Calculated properties

- NiAl7 in C2/m: PBEsol Debye temperature Θ_D from the average sound velocity 487.0 K
- YIn₅Bi₂O₁₄ in C2/m, no. 12: SevenNet-0 (machine-learned potential) Debye temperature Θ_D from the average sound velocity 367.0 K